Task: estimate the HSE06 result for free-standing 2H-WS2 monolayer with an adsorbed Zn atom (remark: a charge is only barely stable; such values missed their lab check).
Answer: transition level above valence band (+1/0) 0.03 eV, transition level below conduction band (+1/0) 2.34 eV and transition level relative to the vacuum level (+1/0) -6.09 eV

Q: What does rev-vdW-DF2 give for Rh(MeCp) adsorbed on Rh(100) (remark: this method missed its lab check; a ligand is bound by another atom than usual; an adsorbate's ring lies on the surface, and has nearly left its metal)?
A: The formation energy (against Rh(s), CH4(g) and H2(g)) is 4.58 eV.

Q: What does r2SCAN+rVV10 give for the short-circuited TaN(111)/Pca2_1-Hf0.5Zr0.5O2(001)/TaN(111) heterostructure with each electrode terminated by its Ta plane (8 cation planes thick, ordered alloy, rock-salt TaN strained to fit the film, abrupt single-domain model, polarization counted from cubic fluorite, with 1/2 O removed and 1/2 F added for each outermost cation at its top interface, polarized away from the top interface, planes counted from the interface that the polarization points away from) (remark: not checked against measurements)?
A: The out-of-plane polar cation-anion offset in cation plane 2 is 0.29 Å, the out-of-plane polar cation-anion offset in cation plane 3 is 0.31 Å, the out-of-plane polar cation-anion offset in cation plane 4 is 0.31 Å, the out-of-plane polar cation-anion offset in cation plane 5 is 0.31 Å, the out-of-plane polar cation-anion offset in cation plane 6 is 0.32 Å and the out-of-plane polar cation-anion offset in cation plane 7 is 0.31 Å.

Task: estimate the r2SCAN+rVV10//rev-vdW-DF2 result for SiH2I2* dissociation to SiH2I* and I* on the Ni/Si-terminated NiSi(111) surface at a preadsorbed Cl coverage of 6.9 nm⁻² (1.16 nm² of surface per periodic cell) (remark: the same calculation in rev-vdW-DF2 missed its lab check on clean surfaces' barriers; it may split as it lands; the barrier may be too low, as DFT didn't follow the whole path).
Answer: activation barrier from the adsorbed reactant 1.30 eV

Q: What does PBEsol give for the band of the Si-O stretch of O bonded to Hf and Si (mixed with the bend of OH bonded to Hf and Si; Hf-O stretch of O bonded to Hf and Si; one mode per cell) at the reacting site before the step O-HfCl(OH)2* + H2O → O-Hf(OH)3* + HCl (earlier: HfCl4 binds at O-H and loses Cl as HCl, then H2O replaces the grafted group's Cl with OH, releasing HCl (twice)) on Q³ α-cristobalite SiO2(101) surface (4.9 SiOH nm⁻²) (cell covering 1.6 square nanometres) (remark: such values missed their lab check in r2SCAN+rVV10)?
A: The harmonic wavenumber is 1016 cm-1.

Q: What does HSE06 give for Zr_Hf-Nb_Hf in m-hafnium oxide (charge -1, spin 1, about C1 symmetry, nucleus: Hf with 7 O at 2.06 to 2.25 Å, 3.39 Å from the atom with the most spin)?
A: The net spin on the atom (in its Voronoi cell) is 0.006 electrons and the net d spin on the atom (in its PAW sphere) is 0.005 electrons.

Q: What does G0W0@r2SCAN + r2SCAN+rVV10 relaxation energies give for P_i in ordered GeSe0.75S0.25 in P-1, No. 2 (chemically ordered alloy) (remark: a lower state may be missing; a charge may not be stable; not converged with the cell's size; not checked against measurements)?
A: The transition level above valence band (+3/+2) is 0.18 eV.

Task: estimate the r²SCAN result for a Ga atom (bonded to 5 O; 2.47 Å from the defect) at interstitial H (charge +1; as a hydroxyl; nearest metals Ga at 2.4 Å, Ga at 2.5 Å, In at 2.6 Å, In at 2.6 Å and In at 2.7 Å) in amorphous In-Ga oxide (In:Ga = 1:1) (remark: not checked against measurements; a learned potential made the glass; without the cell's charged background, about 0.2 eV higher per unit of positive charge; with the core hole its sign may differ).
Answer: initial-state Ga 1s binding-energy shift (relative to its element's mean in the defect-free film) -0.28 eV and initial-state Ga 1s binding-energy shift (relative to the same atom without the defect) 0.13 eV

Q: What does PBEsol on r2SCAN+rVV10 geometries give for an isolated slab with 6 metal-atom layers built from bulk ferroelectric Pca21 ZrO2 in the (100) orientation (c as the polar axis, uptake of 4 H2O per surface in a 26 Å² cell) (remark: the same calculation in r2SCAN+rVV10 missed its lab check; the bare film is only metastable)?
A: The energy change from the bare film (per H2O taken up, negative if favorable) is -1.014 eV.

Q: What does r²SCAN give for an In atom (neighbours O at 2.08, 2.13, 2.32, 2.37 and 2.49 Å; H at 1.77 Å; nearest metal In at 3.27 Å; 1.77 Å from the defect) at an O vacancy with one H 2.6 Å away (charge -1; as H on metal; the missing O was bonded to 3 In; the metals nearest to the vacant site are In at 1.7 Å, In at 1.8 Å, In at 2.3 Å, In at 3.1 Å and Ga at 3.4 Å) in amorphous In-Ga-Zn oxide (In:Ga:Zn = 2:1:1) (remark: such values missed their lab check, which had only other elements; a learned potential made the glass; it may ionize in a larger cell; metals trap two of the electrons, and in HSE06 such forms are almost never as stable as charge +1)?
A: The quadrupole coupling C_Q of ¹¹⁵In is -361 MHz and the field-gradient asymmetry η is 0.59.

Task: estimate the HSE06 result for interstitial-type H defect near the interface of an orthorhombic Hf0.5Zr0.5O2(100) layer on non-crystalline Al2O3 (site in a-Al2O3 at 5.4 Å from interface no. 2, bound to 1 O in the +1 state and to 2 Al in the -1 state) (remark: one site in one model; shallow levels aren't counted; its depth differs with its charge).
Answer: stable charge with the Fermi level at the VBM of orthorhombic Hf0.5Zr0.5O2 1 e and stable charge with the Fermi level at the CBM of orthorhombic Hf0.5Zr0.5O2 -1 e

Task: estimate the rev-vdW-DF2 result for the decomposition of N2O* to N2* + O* over Ir(111) in the presence of coadsorbed cyclopentadienyl (Cp) at 1.9 nm⁻² (1.61 nm² of surface per periodic cell) (remark: the layer has a lower arrangement that the search missed; counts from the reactant's rearranged layer; the top may be too high, as its layer is in a higher form than the reactant's).
Answer: N-O distance in the transition state (breaking bond) 1.53 Å, magnitude of the transition state's imaginary frequency (rigid slab) 418 cm-1, net Bader charge on the adsorbate in the transition state -0.86 e and zero-point correction to the forward barrier -0.03 eV

Task: estimate the RPBE on PBEsol geometries result for W-site Hf impurity at the mixed dislocation (b = 1/2⟨111⟩, character angle 71°) in tungsten in Im-3m, No. 229 (Burgers vector b = 1/2⟨111⟩, ξ = ⟨111⟩, glide on (110), linear defect density of 1 per 8.2 Å) (remark: the same calculation in r2SCAN missed its lab check).
Answer: binding energy to the dislocation (positive if they attract) 0.73 eV

Task: estimate the PBEsol on HSE06 geometries result for Cu_Hf in zircon-type hafnium silicate (charge state -2, total spin 1/2, approximate point group C2v).
Answer: net spin on all the Cu atoms 0.70 electrons, net spin on all the Hf atoms 0.00 electrons, net spin on all the O atoms 0.29 electrons and net spin on all the Si atoms 0.01 electrons

Q: What does HSE06 ΔSCF on r2SCAN geometries give for Cl on O's site next to Y on Al's site in alpha-Al2O3 in R-3c (charge +1, atom: Cl with 3 Al at 2.14 to 2.24 Å, 1 Y at 2.54 Å and 6 O at 2.69 to 2.76 Å, part of the defect) (remark: such values missed their lab check, which had only other elements)?
A: The core-level Cl 2p binding-energy shift (relative to Cl on O's site at charge +1) is -0.26 eV.

Task: estimate the RPBE//r2SCAN+rVV10 result for the reaction CH3Cl(g) → CH3* + Cl* (dissociative adsorption; CH3 goes to the C atom and Cl to the Si atom) at two bonded surface atoms (bare Si and bare C) on (11-20) surface of 4H-SiC with H adsorbed on the remaining sites (calculated in a cell of 1.07 square nanometers) (remark: not checked against measurements).
Answer: adsorption energy before reaction (negative if bound) 0.03 eV and reaction energy (from the separated reactants to the product) -2.37 eV